DFT results

r2SCAN predicts that (V_O + H) near the interface of β-Ga2O3(-201) with overlying amorphous Al2O3 (0.7 angstroms inside the Al2O3 (amorphous) from interface 2) (remark: one site in one model; shallow levels aren't counted; the passivant doesn't stay bonded at the defect; its depth differs with its charge) has a stable charge state q for E_F at valence-band maximum of β-Ga2O3 of 3 e and a stable charge with the Fermi level at the CBM of β-Ga2O3 of 1 e. HSE06 gives an O monovacancy close to the am-SiO2/beta-Ga2O3(-201) heterointerface (distance to interface 2 = 4.2 Å, in a-SiO2, Si coordination number 2) (remark: one site in one model; shallow levels aren't counted) a stable charge state q for E_F at valence-band maximum of β-Ga2O3 of 2 e and a stable charge with the Fermi level at the CBM of β-Ga2O3 of 0.00 e.